formula & case & functional & remark & result \\
\hline
amorphous Al$_2$O$_3$ surface with an OH density of 7.2 nm⁻² & reaction Mo(CO)6 → Mo(CO)5* + CO at a full inhibitor layer of butylamine (bound by BuNH2 + OH* → C4H10N* + H2O; 3.6 per nm²), less one molecule per cell,, 1.11 nm² supercell, gas pressure 10 Pa & transition-state theory on ωB97M-V//r2SCAN+rVV10 & not checked against measurements; an unconfirmed saddle; one patch of a glass that a learned potential made; the separated products may be too high; the slab has a lower form; with estimated vibrations & log10 of the net rate per site in s⁻¹, ignoring competing reactions (150 °C) -5.3; log10 of the net rate per site in s⁻¹, ignoring competing reactions (250 °C) -4.3; log10 of the net rate per site in s⁻¹, ignoring competing reactions (350 °C) -3.6 \\
gas-phase reaction Cu(nacnac)2 → Cu(nacnac) + nacnac & nacnac: N,N'-dimethyl-2,4-pentanediiminato & a collision-limit estimate on ωB97M(2)//PBE0-D3(BJ) & not checked against measurements & log10 of an upper bound on the high-pressure rate constant in s⁻¹ (200 °C) -4.2; log10 of an upper bound on the high-pressure rate constant in s⁻¹ (300 °C) 0.3; log10 of an upper bound on the high-pressure rate constant in s⁻¹ (400 °C) 3.4 \\